Simulation summary

RPBE ΔSCF on r2SCAN+rVV10 geometries predicts that a surface Pd atom (bonded to 9 Pd, and to 2 C of the adsorbate; 0.1 Å above the adsorbate-free surface's top heavy atom) beside intact adsorbed acetylacetone (enol) on Pd(111) (clean surface) (θ = 0.95 nm⁻²) (remark: its lab check passed, but had no case like this) has a Pd 3d5/2 core-level binding energy relative to EF (calibrated against one experimental peak) of 335.71 eV and a Pd 3d5/2 relative binding energy (substrate line set to zero) of 0.62 eV.